Computed values

## bismuth antimonide (BiSb) (R3m, #160), (11-20) slab, 8.8 Å film
DFT (LDA) results
average nearest-neighbor distance ⟨dNN⟩: 2.961 Å
film thickness measured between the outermost atomic centers: 6.996 Å
minimum atomic pair distance r_min: 2.956 Å